r²SCAN with semicore states predicts that an O atom (bonded to 3 In at 2.08 to 2.19 Å) in amorphous In2O3 (defect-free, quenched sample 2) (remark: such values missed their lab check; a learned potential made the glass) has an electric quadrupole coupling constant C_Q of the O-17 nucleus of 5.95 MHz. LAK on r²SCAN geometries gives an O atom (bonded to 1 In and 3 Ga; 2.63 Å from the defect) (the higher in coupling of 2 such) at interstitial H (charge +1; as a hydroxyl; nearest metals Ga at 2.3 Å, In at 2.6 Å, Ga at 2.6 Å, Zn at 2.7 Å and Ga at 2.9 Å) in amorphous InGaZnO4 (remark: such values missed their lab check; a learned potential made the glass) an electric quadrupole coupling constant C_Q of the O-17 nucleus of 2.50 MHz. r2SCAN gives an O atom (bonded to 1 In, 1 Ga and 1 Zn; 3.22 Å from the defect) at an O vacancy (charge 0; the missing O was bonded to 3 Ga; nearest metals Ga at 1.6 Å, Ga at 1.7 Å, Ga at 2.4 Å, Ga at 2.8 Å and Ga at 3.2 Å) in amorphous multicomponent oxide with In, Ga and Zn cations in a mole ratio of 1:4:1 (remark: such values missed their lab check; a learned potential made the glass) an electric quadrupole coupling constant C_Q of the O-17 nucleus of 5.29 MHz and an electric-field-gradient (EFG) asymmetry η of 0.59. HSE06 on r²SCAN geometries gives an O atom (bonded to 1 In and 2 Ga; 3.05 Å from the defect) at an O vacancy holding one H (charge -1; as H on metal; the missing O was bonded to 2 In and 1 Ga; nearest metals In at 1.8 Å, In at 2.2 Å, Ga at 2.9 Å, Ga at 3.2 Å and Ga at 3.2 Å) in a-In-Ga-O (cation ratio In:Ga = 2:1) (remark: such values missed their lab check; a learned potential made the glass; it may ionize in a larger cell; metals trap two of the electrons, and in HSE06 such forms are almost never as stable as charge +1) an electric quadrupole coupling constant C_Q of the O-17 nucleus of 5.90 MHz. LAK on r²SCAN geometries gives an O atom (bonded to 1 In and 2 Ga; 3.96 Å from the defect) at an O vacancy holding one H (charge +1; as H on metal; the missing O was bonded to 3 Ga; nearest metals Ga at 1.7 Å, Ga at 1.9 Å, Ga at 2.0 Å, Zn at 3.5 Å and Zn at 3.5 Å) in amorphous multicomponent oxide with In, Ga and Zn cations in a mole ratio of 1:3:2 (remark: such values missed their lab check; a learned potential made the glass) an electric quadrupole coupling constant C_Q of the O-17 nucleus of 5.05 MHz. r2SCAN gives an O atom (bonded to 1 In and 3 Zn; 2.82 Å from the defect) at interstitial H (charge -1; as a hydroxyl; nearest metals Zn at 2.1 Å, In at 2.4 Å, Zn at 2.5 Å, Zn at 2.6 Å and Zn at 2.9 Å) in amorphous multicomponent oxide with In, Ga and Zn cations in a mole ratio of 5:1:6 (remark: such values missed their lab check; a learned potential made the glass; the structure isn't a minimum in HSE06; it may ionize in a larger cell; metals trap two of the electrons, and in HSE06 such forms are almost never as stable as charge +1; includes a lasting rearrangement of the glass) an electric quadrupole coupling constant C_Q of the O-17 nucleus of 2.65 MHz and an electric-field-gradient (EFG) asymmetry η of 0.43. r2SCAN gives an O atom (bonded to 1 In, 1 Ga and 1 Zn; 2.49 Å from the defect) at interstitial H (charge -1; as H on metal; nearest metals Ga at 1.7 Å, Zn at 2.0 Å, Zn at 2.4 Å, Zn at 2.8 Å and Zn at 3.2 Å) in amorphous multicomponent oxide with In, Ga and Zn cations in a mole ratio of 2:1:3 (remark: such values missed their lab check; a learned potential made the glass; usually not the lowest form at this charge) an electric quadrupole coupling constant C_Q of the O-17 nucleus of 5.65 MHz and an electric-field-gradient (EFG) asymmetry η of 0.81. HSE06 on r²SCAN geometries gives an O atom (bonded to 2 Ga and 1 Zn at 1.83 to 1.87 Å) in amorphous multicomponent oxide with In, Ga and Zn cations in a mole ratio of 1:1:2 (defect-free, quenched sample 2) (remark: such values missed their lab check; a learned potential made the glass) an electric quadrupole coupling constant C_Q of the O-17 nucleus of 5.57 MHz. HSE06 on r²SCAN geometries gives an O atom (bonded to 1 In and 2 Ga; 1.71 Å from the defect) at an O vacancy (charge +2; the missing O was bonded to 3 In and 1 Ga; nearest metals Ga at 1.6 Å, In at 2.1 Å, In at 2.5 Å, In at 2.8 Å and In at 3.3 Å) in amorphous In-Ga-Zn oxide (In:Ga:Zn = 4:1:1) (remark: such values missed their lab check; a learned potential made the glass) an electric quadrupole coupling constant C_Q of the O-17 nucleus of 5.81 MHz. r²SCAN with semicore states predicts that an O atom (bonded to 1 Ga and 3 Zn at 1.86 to 2.46 Å) in amorphous multicomponent oxide with In, Ga and Zn cations in a mole ratio of 1:3:6 (defect-free, quenched sample 4) (remark: such values missed their lab check; a learned potential made the glass) has an electric quadrupole coupling constant C_Q of the O-17 nucleus of -3.03 MHz. r2SCAN predicts that an O atom (bonded to 2 In and 1 Ga; 3.80 Å from the defect) at an O vacancy holding one H (charge -1; as H on metal; the missing O was bonded to 2 In and 2 Zn; nearest metals In at 1.3 Å, In at 1.7 Å, In at 2.8 Å, Zn at 3.8 Å and Ga at 3.8 Å) in amorphous In-Ga-Zn oxide (In:Ga:Zn = 3:1:2) (remark: such values missed their lab check; a learned potential made the glass; metals trap two of the electrons, and in HSE06 such forms are almost never as stable as charge +1) has an electric quadrupole coupling constant C_Q of the O-17 nucleus of 4.77 MHz and an electric-field-gradient (EFG) asymmetry η of 0.41. r2SCAN predicts that an O atom (bonded to 2 Ga and 1 Zn; 3.73 Å from the defect) at an O vacancy (charge +2; the missing O was bonded to 2 Ga and 1 Zn; nearest metals Zn at 2.2 Å, Ga at 2.3 Å, Ga at 2.6 Å, Zn at 3.3 Å and Zn at 3.5 Å) in amorphous In-Ga-Zn oxide (In:Ga:Zn = 1:2:1) (remark: such values missed their lab check; a learned potential made the glass) has an electric quadrupole coupling constant C_Q of the O-17 nucleus of 6.02 MHz and an electric-field-gradient (EFG) asymmetry η of 0.71. HSE06 on r²SCAN geometries predicts that an O atom (bonded to 3 In; 3.43 Å from the defect) at an O vacancy holding one H (charge +1; as H on metal; the missing O was bonded to 4 In; nearest metals In at 2.1 Å, In at 2.2 Å, In at 2.8 Å, Zn at 3.2 Å and In at 3.2 Å) in amorphous In-Zn oxide (In:Zn = 1:1) (remark: such values missed their lab check; a learned potential made the glass; includes a lasting rearrangement of the glass) has an electric quadrupole coupling constant C_Q of the O-17 nucleus of 5.90 MHz. HSE06 on r²SCAN geometries predicts that an O atom (bonded to 2 In, 1 Ga and 1 Zn at 1.87 to 2.31 Å) in amorphous multicomponent oxide with In, Ga and Zn cations in a mole ratio of 2:3:1 (defect-free, quenched sample 1) (remark: such values missed their lab check; a learned potential made the glass) has an electric quadrupole coupling constant C_Q of the O-17 nucleus of 3.45 MHz. LAK on r²SCAN geometries predicts that an O atom (bonded to 2 Ga and 1 Zn; 2.28 Å from the defect) at interstitial H (charge +1; as a hydroxyl; nearest metals Ga at 2.4 Å, Ga at 2.4 Å, Ga at 2.9 Å, Ga at 3.1 Å and Ga at 3.7 Å) in amorphous Ga-Zn oxide (Ga:Zn = 1:1) (remark: such values missed their lab check; a learned potential made the glass) has an electric quadrupole coupling constant C_Q of the O-17 nucleus of 3.95 MHz. r2SCAN gives an O atom (bonded to 3 Ga; 3.72 Å from the defect) at interstitial H (charge +1; as a hydroxyl; nearest metals In at 2.4 Å, Ga at 2.5 Å, In at 2.6 Å, Ga at 3.0 Å and Ga at 3.4 Å) in a-In-Ga-O (cation ratio In:Ga = 1:5) (remark: such values missed their lab check; a learned potential made the glass) an electric quadrupole coupling constant C_Q of the O-17 nucleus of 3.90 MHz and an electric-field-gradient (EFG) asymmetry η of 0.88. HSE06 on r²SCAN geometries predicts that an O atom (bonded to 2 Ga and 2 Zn; 2.52 Å from the defect) at an O vacancy holding one H (charge -1; as H on metal; the missing O was bonded to 1 Ga and 3 Zn; nearest metals Zn at 1.5 Å, Zn at 1.6 Å, Zn at 1.8 Å, Zn at 2.0 Å and Zn at 3.3 Å) in a-Ga-Zn-O (cation ratio Ga:Zn = 1:2) (remark: such values missed their lab check; a learned potential made the glass; metals trap two of the electrons, and in HSE06 such forms are almost never as stable as charge +1) has an electric quadrupole coupling constant C_Q of the O-17 nucleus of -2.94 MHz. r2SCAN predicts that an O atom (bonded to 1 In, 1 Ga and 1 Zn at 1.83 to 2.14 Å) in amorphous multicomponent oxide with In, Ga and Zn cations in a mole ratio of 1:1:4 (defect-free, quenched sample 3) (remark: such values missed their lab check; a learned potential made the glass) has an electric quadrupole coupling constant C_Q of the O-17 nucleus of 5.18 MHz and an electric-field-gradient (EFG) asymmetry η of 0.40. HSE06 on r²SCAN geometries gives an O atom (bonded to 1 In, 1 Ga and 2 Zn; 3.62 Å from the defect) at an O vacancy holding two H (charge 0; as two H on metals; the missing O was bonded to 3 In and 1 Zn; nearest metals In at 2.0 Å, In at 2.5 Å, Zn at 2.5 Å, In at 2.7 Å and In at 2.8 Å) in amorphous multicomponent oxide with In, Ga and Zn cations in a mole ratio of 5:1:3 (remark: such values missed their lab check; a learned potential made the glass; includes a lasting rearrangement of the glass) an electric quadrupole coupling constant C_Q of the O-17 nucleus of 2.38 MHz. r2SCAN gives an O atom (bonded to 3 In and 1 Zn; 3.04 Å from the defect) at an O vacancy (charge 0; the missing O was bonded to 2 In and 1 Zn; nearest metals In at 1.3 Å, In at 2.2 Å, Zn at 2.8 Å, Ga at 3.2 Å and In at 3.5 Å) in amorphous multicomponent oxide with In, Ga and Zn cations in a mole ratio of 3:1:1 (remark: such values missed their lab check; a learned potential made the glass; includes a lasting rearrangement of the glass) an electric quadrupole coupling constant C_Q of the O-17 nucleus of -2.42 MHz and an electric-field-gradient (EFG) asymmetry η of 0.79. r2SCAN predicts that an O atom (bonded to 4 In at 2.09 to 2.29 Å) in amorphous In-Ga-Zn oxide (In:Ga:Zn = 10:1:1) (defect-free, quenched sample 4) (remark: such values missed their lab check; a learned potential made the glass) has an electric quadrupole coupling constant C_Q of the O-17 nucleus of 2.19 MHz and an electric-field-gradient (EFG) asymmetry η of 0.62. HSE06 on r²SCAN geometries gives an O atom (bonded to 1 In and 2 Ga; 2.62 Å from the defect) at an O vacancy (charge 0; the missing O was bonded to 3 Ga; nearest metals Ga at 1.5 Å, Ga at 1.7 Å, Ga at 2.5 Å, In at 3.0 Å and Ga at 3.3 Å) in a-In-Ga-O (cation ratio In:Ga = 1:1) (remark: such values missed their lab check; a learned potential made the glass) an electric quadrupole coupling constant C_Q of the O-17 nucleus of 4.68 MHz. LAK on r²SCAN geometries gives an O atom (bonded to 3 In and 1 Ga; to 1 In, 1 Ga and 1 Zn without the defect; 2.53 Å from the defect) at an O vacancy holding two H (charge 0; as two H on metals; the missing O was bonded to 2 In, 1 Ga and 1 Zn; nearest metals Zn at 1.9 Å, In at 2.2 Å, Ga at 2.3 Å, In at 2.6 Å and Zn at 3.1 Å) in amorphous multicomponent oxide with In, Ga and Zn cations in a mole ratio of 2:1:2 (remark: such values missed their lab check; a learned potential made the glass; includes a lasting rearrangement of the glass) an electric quadrupole coupling constant C_Q of the O-17 nucleus of -2.93 MHz. r2SCAN gives an O atom (bonded to 1 In, 1 Ga and 1 Zn; 2.71 Å from the defect) at an O vacancy holding two H (charge 0; as two H on metals; the missing O was bonded to 3 In and 1 Zn; nearest metals Zn at 2.1 Å, In at 2.2 Å, In at 2.3 Å, In at 2.5 Å and Zn at 3.1 Å) in amorphous multicomponent oxide with In, Ga and Zn cations in a mole ratio of 4:2:3 (remark: such values missed their lab check; a learned potential made the glass; the sign means little, as η is near 1) an electric quadrupole coupling constant C_Q of the O-17 nucleus of -4.75 MHz and an electric-field-gradient (EFG) asymmetry η of 0.97. HSE06 on r²SCAN geometries gives an O atom (neighbours Ga at 1.93 Å (which has 6 O), In at 2.14 Å (6 O), In at 2.17 Å (5 O), In at 2.27 Å (6 O); 2.45 Å from the defect) at interstitial H (charge -1; as H on metal; nearest metals Zn at 1.9 Å, In at 1.9 Å, In at 2.1 Å, In at 3.2 Å and In at 3.3 Å) in amorphous multicomponent oxide with In, Ga and Zn cations in a mole ratio of 2:2:1 (remark: such values missed their lab check; a learned potential made the glass; usually not the lowest form at this charge) an electric quadrupole coupling constant C_Q of the O-17 nucleus of 1.47 MHz and an electric-field-gradient (EFG) asymmetry η of 0.45. LAK on r²SCAN geometries gives an O atom (bonded to 2 In and 2 Zn; 3.47 Å from the defect) at an O vacancy (charge 0; the missing O was bonded to 2 In and 2 Zn; nearest metals Zn at 1.6 Å, Zn at 1.8 Å, In at 1.9 Å, In at 2.8 Å and Zn at 2.9 Å) in a-In-Zn-O (cation ratio In:Zn = 1:3) (remark: such values missed their lab check; a learned potential made the glass; the sign means little, as η is near 1) an electric quadrupole coupling constant C_Q of the O-17 nucleus of -1.87 MHz. r2SCAN gives an O atom (bonded to 3 Ga at 1.85 to 2.15 Å) in amorphous Ga2O3 (defect-free, quenched sample 2) (remark: such values missed their lab check; a learned potential made the glass) an electric quadrupole coupling constant C_Q of the O-17 nucleus of 6.47 MHz and an electric-field-gradient (EFG) asymmetry η of 0.45.